Computed values

formula  symmetry  case  experiment  method  remark  result
nickel niobate  C2/m, monoclinic  -  NiNb2O6 (columbite-type orthorhombic, Pbcn): band gap = 2.2 eV  LC-ωPBE  -  computed band gap 9.39 eV
Ba2LaRuO6  R-3, rhombohedral  (0001) biaxial strain, ε_∥ = +1.5%, ε_⊥ = 0  -  SevenNet-0 (machine-learned potential)  not the ground state  lowest optical phonon at the zone centre (negative if imaginary) 45.72 cm⁻¹
BeCu2SnTe4  I-42m, tetragonal  -  -  PET-OMAD-S (machine-learned potential)  -  formation energy -0.14 eV/atom
Be2ZnAs2  P3m1, trigonal  -  -  DFT-PBEsol  -  bulk modulus 65 GPa
Mg2BN2Br  C2/c, monoclinic  at 2 gigapascals  -  DFT-HSE06  -  computed band gap 4.72 eV
SrAgI3Br3  P1  -  -  DFT-PBEsol  -  mean distance from I to its nearest neighbour 2.715 Å
Ag2YBiTe4  P2/m, monoclinic  at the lattice parameters of Na2YBiTe4  -  DFT-HSE06  -  computed band gap 0.56 eV
Pt3Mg2Cu  P-3m1, trigonal  -  -  DFT-PBEsol  -  density of states within about 0.2 eV of the Fermi level 0.501 states/eV per atom; shear modulus (Hill average) 54.24 GPa; Young's modulus (Hill average) 146.3 GPa; elastic constant C11 239.0 GPa; elastic constant C12 111.7 GPa; elastic constant C13 117.6 GPa